Computed values

r2SCAN with a full core hole gives an O atom (of a hydroxyl; neighbours Ga at 1.97 Å (which has 4 O), In at 2.21 Å (6 O), In at 2.42 Å (6 O); H at 0.995 Å; 1.0 Å from the defect) at interstitial H (charge +1; as a hydroxyl; nearest metals Ga at 2.3 Å, In at 2.6 Å, In at 2.6 Å, Ga at 2.7 Å and Ga at 2.7 Å) in amorphous In-Ga oxide (In:Ga = 1:2) (remark: such values missed their lab check; a learned potential made the glass) a shift of the onset of the O K-edge absorption (relative to the same atom without the defect) of 1.79 eV and a shift of the centroid of the O K-edge absorption (relative to the same atom without the defect) of 1.04 eV.

r2SCAN+rVV10 predicts that the ligand transfer F* + CF3COOH → CF3COO* + HF, which hands CF3COO to a top La atom (originally bonded to 9 F) on LaF3(0001) (1.33 nm² cell) (remark: this method missed its lab check on barriers; a lower path may exist; the barrier may be largely the molecule's release from another site; the saddle covers only part of the step; the saddle may be that of another motion) has an activation barrier (from the adsorbed state) of 0.52 eV, a transition-state energy (relative to the separated reactants) of -0.63 eV, a reverse barrier (from the adsorbed products) of 0.36 eV and an overall barrier (largest rise from any state to a later one, desorption included) of 0.88 eV.

HSE predicts that a Zn dopant on a Ga site complexed with a Ge dopant on a Ga site in monoclinic Ga2O3 (charge +1, spin 1/2, on the Ga site with 4 O at a mean 1.84 Å and the Ga site with 4 O at a mean 1.84 Å, about C1 symmetry, nucleus: Zn with 4 O at 1.87 to 2.01 Å, part of the defect, 2.01 Å from the atom with the most spin) (remark: the isotropic part lacks core polarization) has an isotropic ⁶⁷Zn hyperfine coupling a of -12.4 MHz and an axial ⁶⁷Zn hyperfine coupling b (A∥ = a + 2b) of -1.30 MHz.

binary-encounter-Bethe (BEB) theory on G0W0 levels//ωB97X-D3(BJ) gives gaseous Rh(MeCp)(C4H6) (name: (butadiene)(methylcyclopentadienyl)rhodium) (remark: not checked against measurements) an electron-impact ionization rate coefficient (Maxwellian electrons, kT = 2 eV) of 2e-15 m³/s, an electron-impact ionization rate coefficient (Maxwellian electrons, kT = 3 eV) of 1.2e-14 m³/s, an electron-impact ionization rate coefficient (Maxwellian electrons, kT = 5 eV) of 5.9e-14 m³/s and an electron-impact ionization rate coefficient (Maxwellian electrons, kT = 10 eV) of 2.6e-13 m³/s.

r2SCAN+rVV10 predicts that the etch step F2(g) → F (on a further H) + F (on a further N), with the surface's N-H parted, which frees HF (the first reaction of F2 near the Si-N back bond of (*N)3SiF) on amorphous Si3N4 surface bearing 4.3 fluorine atoms and 4.3 NH groups per square nanometer (near the site: one N that starts bonded to Si at 1.74, Si at 1.77 and Si at 1.79 Å, 1.16 nm² cell) (remark: not checked against measurements; one patch of a glass that a learned potential made; one site of one small amorphous model; the surface is metastable, as it has a lower form) has an adsorption energy before reaction (negative if bound) of -0.31 eV.

PBEsol on r2SCAN geometries predicts that K diffusion by exchange with a vacancy in titanium carbide TiC (Fm-3m) (on Ti's site, paired with a vacancy of Ti) (remark: not checked against measurements; an upper bound; a lower path may be missing; activation energies built on it missed their lab check) has a migration barrier (in all three dimensions) of 5.47 eV and a top of the highest hop in which the guest moves (above the lowest guest-vacancy pair) of 1.39 eV.

r²SCAN gives W_Si-V_Si pair in tungsten silicide WSi2 (I4/mmm) (remark: this method missed its lab check on diffusion in compounds; a lower path may exist; uses lower magnetic states in which it wasn't relaxed; may not be converged with the cell's size) an activation energy of diffusion, formation plus migration (along c, stoichiometric crystal at 300 °C) of 8.88 eV.

r²SCAN gives a Ga-on-As antisite complexed with a C dopant on an As site in cubic GaAs (charge +1, Cs symmetry, local vibrational mode: the 2nd highest of 3) (remark: the structure may be metastable in r2SCAN; the ground state's spin is unsure) a share of the mode's kinetic energy (on the defect's C) of 0.94, a share of the mode's kinetic energy (on a Ga 2.05 Å from the defect's C, the higher in share of 2 such) of 0.03, a share of the mode's kinetic energy (on a Ga 2.05 Å from the defect's C, the lower in share of 2 such) of 0.03 and an angle of the motion from a ⟨110⟩ direction (for the defect's C) of 1 degrees.

LAK with a full core hole on r2SCAN geometries predicts that an O atom (neighbours Ga at 1.90 Å (which has 5 O), Zn at 1.92 Å (4 O), In at 2.12 Å (5 O)) in amorphous InGaZnO4 of low density (4.75 g/cm³) (defect-free, quenched sample 5, 1 eV broadening, energy scale calibrated to ZnO's measured peak) (remark: such values missed their lab check; a learned potential made the glass) has an onset of the O K-edge absorption (where the cross-section reaches 0.25 Mb) of 531.66 eV, a centroid of the O K-edge absorption (over 528 to 548 eV) of 538.47 eV, a peak energy of the O K-edge absorption (1st of 3 peaks) of 533.7 eV, a peak energy of the O K-edge absorption (2nd of 3 peaks) of 536.7 eV and a peak energy of the O K-edge absorption (3rd of 3 peaks) of 543.5 eV.

PBEsol on HSE06 geometries predicts that interstitial H (charge -1; 4.7 Å into the amorphous Al2O3 from the interface; nearest its centre are H at 0.0 Å, Al at 1.8 Å and Al at 1.8 Å) in a stack of a-HfO2-coated a-Al2O3 (remark: atoms' shifts narrowly missed their lab check; one small model of the interface) has an initial-state Al 2p binding-energy shift caused by the defect (one atom 1.8 Å from the defect's centre, the lower in value of 2 sorts there) of -0.65 eV, an initial-state Al 2p binding-energy shift caused by the defect (one atom 1.8 Å from the defect's centre, the higher in value of 2 sorts there) of -0.18 eV, an initial-state O 1s binding-energy shift caused by the defect (one atom 2.4 Å from the defect's centre, the 4th highest in value of 4 sorts there) of -0.59 eV, an initial-state O 1s binding-energy shift caused by the defect (one atom 2.4 Å from the defect's centre, the 3rd highest in value of 4 sorts there) of -0.47 eV, an initial-state O 1s binding-energy shift caused by the defect (one atom 2.4 Å from the defect's centre, the 2nd highest in value of 4 sorts there) of -0.33 eV and an initial-state O 1s binding-energy shift caused by the defect (one atom 2.4 Å from the defect's centre, the highest in value of 4 sorts there) of 0.13 eV.

RPBE ΔSCF on r2SCAN+rVV10 geometries predicts that a surface Ti atom (bonded to 8 Si, and to Si of the adsorbate; level with the adsorbate-free surface's top heavy atom; one of 2 alike) beside reacted SiI4 (split into Si (on Si and Ti) and 4 × I (on Ti)) on clean C54-TiSi2(001) (coverage 0.64 per nm²) (remark: its lab check passed, but had no case like this; the thin slab distorts; the surface is metastable, as it has a lower form; its calibration, in a metal, may not carry over; other products may be lower) has a core-level Ti 2p3/2 binding energy (from the Fermi level, calibrated to one measured line) of 453.92 eV.

r2SCAN+rVV10 predicts that the band of the O-H stretch of weakly hydrogen-bonded OH bonded to Si (the lower in wavenumber of 2 such; one mode per cell) at the reacting site before the step O-H* + Ru(EtCp)(dmpd) → O-Ru(EtCp)* + Hdmpd (dmpd = 2,4-dimethylpentadienyl) on OH-terminated α-cristobalite SiO2(101) with 4.9 single Si-OH groups per nm² (1.6 nm² cell) has a mean length of the stretching bonds of 0.968 Å, a Cartesian force constant between the bond's two atoms (along the bond) of 47.1 eV/Å² and a hydrogen-bond length from H to O of 2.30 Å.

r²SCAN gives Sr on Zr's site in monoclinic ZrO2 (P21/c) (net spin 1 μB at charge +1 and 0 μB at charge 0) (remark: the same atoms are lower as another defect) a mass-weighted displacement ΔQ between the charge states (+1/0) of 3.10 amu^½ Å and a largest displacement of an atom between the charge states (+1/0) of 0.35 Å.

r2SCAN+rVV10 gives the reaction CaCl2(py)* + 2 H* (on O) → Ca vacancy holding 2 H + CaCl2(py)(g) (py = pyridine) at a top Ca atom (originally bonded to 5 O) on CaO(100) at zero adsorbate coverage (1.37 nm² cell) (remark: not checked against measurements; a state may be metastable) a desorption energy of the etch product of 4.22 eV.

r2SCAN ΔSCF on r2SCAN+rVV10 geometries predicts that a C atom (bonded to H, 2 C and Ni; one of 4 alike) of intact adsorbed NiCp2 on (0001) face of ruthenium with 25% of its hcp hollows filled by oxygen in a 2×2 superstructure (coverage 0.99 per nm²) (remark: its lab check passed, but had no case like this; partly dissociated, with a bond stretched by over 18%) has a core-level C 1s binding energy (from the Fermi level, calibrated to one measured line) of 283.59 eV.

rev-vdW-DF2 gives the reaction Al(N(CH3)2)(Cp)* → Al(Cp)* + N(CH3)2* on Al-terminated D023-ZrAl3(110) (remark: this method puts whole depositions too far uphill) a reaction energy (each species adsorbed separately) of -0.12 eV.

ωB97X-D3(BJ) predicts that the vapor-phase conversion of IrCl3 to Ir((CH3)3CNH)Cl2 by protonolysis with (CH3)3CNH2 (byproduct HCl) has an activation entropy at 298 K and 1 bar (from separated reactants, singlet path) of -198.9 J/(mol K) and a zero-point contribution to the activation enthalpy (from separated reactants, singlet path) of -4.3 kJ/mol.

LAK ΔSCF on r2SCAN geometries predicts that a metal with a share of the trapped electrons at interstitial H (charge -1; with two electrons trapped on metals) in indium gallium oxide (amorphous, 1 In per 1 Ga) (remark: not checked against measurements; a learned potential made the glass; without the cell's charged background, about 0.2 eV higher per unit of positive charge; some sites may ionize in a larger cell; some sites aren't minima in HSE06; most sites include a lasting rearrangement of the glass; most sites are probably less stable than at charge +1) has a core-level In 3d binding-energy shift (relative to its element's mean in the defect-free film, mean over 47 sites where that is In) of -0.45 eV, a core-level In 3d binding-energy shift (relative to its element's mean in the defect-free film, lowest of 47 sites where that is In) of -1.04 eV, a core-level In 3d binding-energy shift (relative to its element's mean in the defect-free film, highest of 47 sites where that is In) of 0.03 eV, a core-level In 3d binding-energy shift (relative to its element's mean in the defect-free film, mean over the 8 sites where it's bonded to 3 O) of -0.62 eV, a core-level In 3d binding-energy shift (relative to its element's mean in the defect-free film, mean over the 26 sites where it's bonded to 4 O) of -0.39 eV and a core-level In 3d binding-energy shift (relative to its element's mean in the defect-free film, mean over the 11 sites where it's bonded to 5 O) of -0.44 eV.

RPBE//rev-vdW-DF2 predicts that the reaction RuCl2(CO)3* → RuCl(CO)3* + Cl* on Al-terminated RuAl(100) precovered with 3.7 Cl per nm² (1.07 nm² cell) (remark: the barrier may be too high, as the path starts above the reactants' lowest state; the search may have missed a lower arrangement of the layer) has an activation barrier from the adsorbed reactant of 1.01 eV and an energy of the transition state relative to the gas-phase reactant of -1.24 eV.

r²SCAN gives an O atom (bonded to 3 In and 1 Zn; 3.34 Å from the defect) at an O vacancy with one H 2.8 Å away (charge -1; as H on metal; the missing O was bonded to 3 In; the metals nearest to the vacant site are In at 1.4 Å, Zn at 2.0 Å, Zn at 2.4 Å, In at 2.5 Å and Zn at 3.2 Å) in indium zinc oxide (amorphous, 2 In per 1 Zn) (remark: not checked against measurements; a learned potential made the glass; the structure isn't a minimum in HSE06; it may ionize in a larger cell; metals trap two of the electrons, and in HSE06 such forms are almost never as stable as charge +1; without the cell's charged background, about 0.2 eV higher per unit of positive charge; with the core hole its sign may differ) an initial-state O 1s binding-energy shift (relative to its element's mean in the defect-free film) of 0.01 eV and an initial-state O 1s binding-energy shift (relative to the same atom without the defect) of -0.09 eV.

HSE gives Te on As's site in cubic BAs (F-43m) (with the pure elements as reservoirs) (remark: not checked against measurements) a formation energy with Fermi level in mid gap of 2.18 eV, a most stable charge with Fermi level in mid gap of 1 e and a formation energy with Fermi level at valence band top (charge +1) of 1.27 eV.

binary-encounter-Bethe (BEB) theory on G0W0 levels//ωB97X-D3(BJ) gives gaseous EtNH2 (name: ethylamine) (remark: not checked against measurements) a total electron-impact ionization cross section at 70 eV of 8.77 Å², a total electron-impact ionization cross section at 100 eV of 8.58 Å², a total electron-impact ionization cross section at 200 eV of 6.83 Å², a total electron-impact ionization cross section at 500 eV of 4.01 Å² and a total electron-impact ionization cross section at 1000 eV of 2.43 Å².

DD-r2SCAN gives Se on Si's site next to Zn on Si's site in diamond cubic Si (Fd-3m) (in its lowest form at each charge) a lowest principal value of the elastic dipole (positive if it expands the crystal) (charge 0) of 3.0 eV, a middle principal value of the elastic dipole (positive if it expands the crystal) (charge 0) of 3.9 eV and a highest principal value of the elastic dipole (positive if it expands the crystal) (charge 0) of 3.9 eV.

HSE06 on r2SCAN geometries predicts that an O atom (bonded to 3 In; 1.62 Å from the defect) at interstitial H (charge -1; as a hydroxyl; nearest metals In at 2.5 Å, In at 2.7 Å, In at 2.8 Å, In at 2.8 Å and In at 3.1 Å) in indium zinc oxide (amorphous, 1 In per 1 Zn) (remark: such values missed their lab check; a learned potential made the glass; it may ionize in a larger cell; metals trap two of the electrons, and in HSE06 such forms are almost never as stable as charge +1) has a quadrupole coupling C_Q of ¹⁷O of 3.76 MHz.

HSE gives a Co dopant on an In site in bixbyite In2O3 (on the In site with 6 O neighbours at a mean 2.18 Å, net spin 4 μB at charge 0 and 3 μB at charge -1) (remark: the carrier changes its orbital on the way; a real capture probably passes through an excited state; the host also self-traps holes; such barriers missed their lab check, and real ones can be far lower) a Marcus capture barrier (hole capture at charge -1) of 0.41 eV.

r2SCAN+rVV10 predicts that the band of the antisymmetric Ir-O stretch of O bonded to three Ir (2 modes per cell) at the reacting site after the step MoO2Cl2 → MoOCl2* + O* on bare iridium (111) substrate (1.0 nm² cell) (remark: such values missed their lab check in r2SCAN+rVV10; the product may have lower forms) has a harmonic wavenumber (intensity-weighted mean) of 373 cm-1.

HISS + one-dimensional multiphonon theory with HSE06 coupling gives a Zn dopant on a Ge site in rutile GeO2 (net spin 1 μB at charge -1 and 0 μB at charge -2) (remark: other routes probably dominate; such values missed their lab check badly, and real capture can be far faster) a direct multiphonon capture cross-section at 300 K (hole capture at charge -2) of 1.7e-22 cm².

DD-r2SCAN predicts that Mg on Hf's site next to Nb on Hf's site in monoclinic HfO2 (P21/c) (in its lowest form at each charge) (remark: not checked against measurements) has a relaxation volume (charge -1, Fermi level at the valence band top) of -2.9 Å³, a relaxation volume (charge -1, Fermi level at the conduction band bottom) of -4.2 Å³, a slope of the formation energy with tensile biaxial strain in the (001) plane (charge -1, Fermi level at the valence band top) of 55 meV/% and a slope of the formation energy with tensile strain under uniaxial stress along [100] (charge -1, Fermi level at the valence band top) of -24 meV/%.

PBEsol ΔSCF on r2SCAN+rVV10 geometries predicts that a C atom (bonded to N and 2 C; C-N 1.36 Å, C-C 1.40 to 1.41 Å) of intact adsorbed benzotriazole on clean anatase TiO2(101) surface (coverage 0.86 per nm²) (remark: not checked against measurements) has a core-level C 1s binding-energy shift (relative to C bonded to N and 2 C in gaseous benzotriazole, 1.38, 1.40 and 1.41 Å from its heavy neighbours) of -0.22 eV.

r2SCAN+rVV10 predicts that the initially clean (100) surface of ZrN after 9.5 N per nm² have each been replaced by 2 O (0.84 nm² cell) (remark: a rebuilt layer, which a real surface needn't reach; the slab may be too thin) has a mean Bader charge (added O bonded to 2 Zr) of -1.27 e and a mean O-Zr bond length (added O bonded to 2 Zr) of 1.986 Å.

PBE0-D3(BJ)/SMD//B3LYP-D4 gives HF-mediated Si–O bond scission in the SiO2 model cluster Si(OH)3-OSi(OH)3 in water (4 further explicit waters, etchant at 1 mol/L, associative path) (remark: this method missed its lab check) a Gibbs energy of the reactant complex relative to the separated reactants (25 °C) of 7.6 kJ/mol, a Gibbs energy of the first transition state relative to the separated reactants (Si-F forms, 25 °C) of 54.3 kJ/mol, a Gibbs energy of the first intermediate relative to the separated reactants (adduct, 25 °C) of 24.5 kJ/mol, a Gibbs energy of the second transition state relative to the separated reactants (H transfer, 25 °C) of 34.3 kJ/mol, a Gibbs energy of the second intermediate relative to the separated reactants (adduct, 25 °C) of 36.7 kJ/mol and a Gibbs energy of the third transition state relative to the separated reactants (Si-O breaks, 25 °C) of 39.1 kJ/mol.

LAK on r2SCAN geometries gives a Ga atom (bonded to 5 O; to 4 O without the defect; 2.61 Å from the defect) at interstitial H (charge -1; as a hydroxyl; nearest metals Ga at 2.3 Å, Ga at 2.4 Å, Ga at 2.6 Å, Zn at 2.7 Å and Ga at 3.1 Å) in gallium zinc oxide (amorphous, 5 Ga per 1 Zn) (remark: such values missed their lab check; a learned potential made the glass; metals trap two of the electrons) a quadrupole coupling C_Q of ⁷¹Ga of -21.9 MHz.